According to DFT (PBE), ScAgO3 [P63cm, #185] has a mass per unit volume of 5.271 g/cm³, an average nearest-neighbor distance of 2.064 Å, an a-axis lattice constant of 6.204 Å, a c lattice constant of 11.39 Å and a Sc-site bond length averaged over the 7 nearest neighbours of 2.235 Å.

At the DFT (PBEsol) level, Sc3AlO6 [R3] shows a mass per unit volume of 3.987 g/cm³, an average nearest-neighbor distance of 1.972 Å, an a-axis lattice constant of 5.193 Å, a c lattice constant of 13.79 Å and a Sc-site bond length averaged over the 6 nearest neighbours of 2.120 Å.

At the DFT (r2SCAN) level, CdSiMoO6 [P312] shows a mass per unit volume of 5.438 g/cm³, an average nearest-neighbor distance of 1.860 Å, an a-axis lattice constant of 4.936 Å, a c lattice constant of 4.810 Å and a Si-site bond length averaged over the 6 nearest neighbours of 1.786 Å.

At the rev-vdW-DF2 level, NbReSe4 [P-6m2, #187] shows a mass per unit volume of 7.848 g/cm³, an average nearest-neighbor distance of 2.565 Å, an a-axis lattice constant of 3.414 Å, a c lattice constant of 12.47 Å and a Se-site bond length averaged over the 3 nearest neighbours of 2.565 Å.

At the DFT (PBEsol) level, InScMn2O6 [P-3m1, #164] (spins alternating (0001) planes) shows a mass per unit volume of 5.407 g/cm³ and an average nearest-neighbor distance of 1.962 Å.

According to DFT (PBEsol), PtCo2Si6 [Immm, #71] has a mass per unit volume of 6.564 g/cm³, an average nearest-neighbor distance of 2.323 Å, an a-axis lattice constant of 3.815 Å, a b-axis length of 5.604 Å, a c lattice constant of 11.39 Å and a Pt-site bond length averaged over the 8 nearest neighbours of 2.473 Å.

According to DFT (PBE), B3NAs2 [P3m1] has a mass per unit volume of 4.779 g/cm³, an average nearest-neighbor distance of 1.842 Å, an a-axis lattice constant of 3.172 Å, a c lattice constant of 15.66 Å and an As-site bond length averaged over the 4 nearest neighbours of 2.016 Å.

According to DFT (PBE), PtCoAl4 [I422, #97] has a mass per unit volume of 6.554 g/cm³, an average nearest-neighbor distance of 2.554 Å, an a-axis lattice constant of 5.939 Å, a c lattice constant of 5.200 Å and a Co-site bond length averaged over the 10 nearest neighbours of 2.563 Å.

According to DFT (PBEsol), CaMnF4 [I4/mcm, #140] has a mass per unit volume of 3.745 g/cm³, an average nearest-neighbor distance of 2.119 Å, an a-axis lattice constant of 5.344 Å, a c lattice constant of 10.62 Å and a Mn-site bond length averaged over the 4 nearest neighbours of 2.077 Å.

In the lab, LiBr (NaCl structure, Fm-3m) shows a density of 3.464 g/cm³. According to DFT (PBEsol), wurtzite LiBr [P63mc] has a mass per unit volume of 2.943 g/cm³, an average nearest-neighbor distance of 2.514 Å, an a-axis lattice constant of 4.138 Å, a c lattice constant of 6.609 Å and a Br-site bond length averaged over the 4 nearest neighbours of 2.516 Å.

At the DFT-LDA level, Li2Cl3 [R-3c, #167] shows a mass per unit volume of 2.337 g/cm³, an average nearest-neighbor distance of 2.415 Å, an a-axis lattice constant of 5.633 Å, a c lattice constant of 18.65 Å and a Li-site bond length averaged over the 6 nearest neighbours of 2.436 Å.

According to DFT (PBE), CuNbO3 [R3c] has a mass per unit volume of 5.963 g/cm³, an a-axis lattice constant of 5.234 Å, a c lattice constant of 14.40 Å and a smallest separation between any copper atom and another atom of 2.006 Å.

At the DFT (PBEsol) level, DyHf2Zr [Pmm2, #25] shows a mass per unit volume of 10.97 g/cm³, an average nearest-neighbor distance of 3.137 Å, an a-axis lattice constant of 3.202 Å, a b-axis length of 5.120 Å, a c lattice constant of 5.635 Å and a Dy-site bond length averaged over the 12 nearest neighbours of 3.211 Å.

At the DFT (PBE) level, Be3CdO4 [I-42m, #121] shows a mass per unit volume of 4.717 g/cm³, an average nearest-neighbor distance of 1.751 Å, an a-axis lattice constant of 4.251 Å, a c lattice constant of 7.928 Å and a Cd-site bond length averaged over the 4 nearest neighbours of 2.117 Å.

According to DFT (PBEsol), Cd2Zn2STe3 [Pm, #6] has a mass per unit volume of 5.591 g/cm³, an average nearest-neighbor distance of 2.566 Å, an a-axis lattice constant of 7.434 Å, a b-axis length of 4.306 Å, a c lattice constant of 7.558 Å and an interaxial angle β in the conventional cell of 109.0 deg.

According to r²SCAN+D3(BJ), Re2S3Se [P-3m1, #164] has a mass per unit volume of 8.245 g/cm³, an average nearest-neighbor distance of 2.405 Å, an a-axis lattice constant of 3.239 Å, a c lattice constant of 24.27 Å and a Re-site bond length averaged over the 6 nearest neighbours of 2.422 Å.

Experimentally, Gd2O3 (Ia-3) has a density of 7630 kg/m³, or 7.63 g/cm³. At the DFT (PBE) level, Gd2O3 [C2/m, #12] shows a mass per unit volume of 8.321 g/cm³, an average nearest-neighbor distance of 2.325 Å, an a-axis lattice constant of 6.487 Å, a b-axis length of 3.742 Å, a c lattice constant of 5.960 Å and an interaxial angle β in the conventional cell of 90.05 deg.

According to DFT (PBEsol), Sn3SrNb2O9 [P-3m1, #164] has a mass per unit volume of 5.510 g/cm³, an average nearest-neighbor distance of 2.091 Å, an a-axis lattice constant of 5.769 Å, a c lattice constant of 8.088 Å and a first-shell ⟨d⟩ at the Sn site of 2.784 Å.

At the DFT (PBEsol) level, Mg3Sc [Pm-3m, #221] shows a mass per unit volume of 2.176 g/cm³, an average nearest-neighbor distance of 3.168 Å, an a-axis lattice constant of 4.480 Å and a Sc-site bond length averaged over the 12 nearest neighbours of 3.168 Å.

According to DFT (PBEsol), CaYbMg4Bi4 [C2/m, #12] has a mass per unit volume of 6.543 g/cm³, an average nearest-neighbor distance of 2.974 Å, an a-axis lattice constant of 17.16 Å, a b-axis length of 4.718 Å, a c lattice constant of 8.168 Å and an interaxial angle β in the conventional cell of 118.4 deg.

Experiment gives LaNi2Ge2 (I4/mmm) a = 4.187, c = 9.918 Å (CeAl2Ga2 type). According to DFT (PBE), LaNi2Ge2 [I4/mmm, #139] has a mass per unit volume of 7.560 g/cm³, an average nearest-neighbor distance of 2.569 Å, an a-axis lattice constant of 4.217 Å, a c lattice constant of 9.919 Å and a La-site bond length averaged over the 16 nearest neighbours of 3.262 Å.

According to DFT (PBEsol), PtGe [P63/mmc, #194] has a mass per unit volume of 13.12 g/cm³, an average nearest-neighbor distance of 2.581 Å, an a-axis lattice constant of 3.820 Å, a c lattice constant of 5.360 Å and a smallest separation between any platinum atom and another atom of 2.581 Å.

At the DFT (PBE) level, Ca2SbTaO6 [I4/m, #87] shows a mass per unit volume of 5.692 g/cm³, an average nearest-neighbor distance of 2.117 Å, an a-axis lattice constant of 5.780 Å, a c lattice constant of 8.361 Å and a Sb-site bond length averaged over the 6 nearest neighbours of 2.268 Å.

According to PBE+D3(BJ), VSnTe4 [P-3m1, #164] has a mass per unit volume of 6.909 g/cm³, an average nearest-neighbor distance of 2.837 Å, an a-axis lattice constant of 3.880 Å, a c lattice constant of 25.08 Å and a Te-site bond length averaged over the 3 nearest neighbours of 2.841 Å.